First-principles data

Formula & Symmetry & Theory & D$_{calc}$ [g cm⁻³] & Atomization energy per atom [eV per atom] & Total DOS at the Fermi energy [per eV per atom] \\
\hline
W$_{2}$Ni$_{2}$OsSi & Cmcm, no. 63 & r2SCAN meta-GGA & 15.09 & 6.55 & 0.613 \\